Formula & Space group & System & Functional & Remark & Result \\
\hline
trigonal Co4NiCu (11-20) surface & P3m1, No. 156 & film 6.1 angstroms in thickness & HSE06 & - & calculated band-gap energy 0.0 eV \\
Mn2Ga2Si & P-3m1 & (10-10) surface, 10.4 Å film & HSE06 & - & near-Fermi-level density of states (DOS, window half-width ≈ 0.2 eV) 0.278 states/eV per atom; spin polarisation near the Fermi level -1.00 %; largest atomic spin magnetic moment 4.040 μB \\
trigonal In3Ga3Se5Te & P3m1, No. 156 & neutral In antisite on the Ga site (In_Ga) (site 2 of 3), 48-atom supercell, referenced to the pure elements & GAM & doubtful: it includes the strain energy of another functional's geometry & energy of formation 0.5 eV \\
Rh2CuAl3 & P2/m & - & r2SCAN & doubtful: the cells may differ in a second way, such as a distortion that only some of them made, so their differences needn't come from the stated change & unit-cell parameter a 4.217 Å; c-axis lattice parameter 6.666 Å \\
MnTiVS4 & Cm & - & PET-OMat-S (machine-learned potential) & - & Hill-averaged shear modulus G_H 56.05 GPa; modulus of elasticity (Hill average) 119.1 GPa; Hill-averaged Poisson ratio 0.063; speed of sound (longitudinal, polycrystalline) 5.318 km/s; aggregate shear-wave velocity V_S 3.632 km/s; Debye temperature (elastic) 470.1 K \\
Co4Ni5 & I4/mmm & (100) surface, 14.7 Å film & r2SCAN+rVV10 & - & E_vac − E_F 4.6 eV \\
monoclinic ZrTi2Nb6 (001) surface & C2/m, No. 12 & film 14.0 angstroms in thickness & r2SCAN & - & calculated band-gap energy 0.0 eV \\
hexagonal YH2Cl (11-20) surface & P6/mmm, No. 191 & film 3.8 angstroms in thickness & LDA & - & ionization potential 6.0 eV \\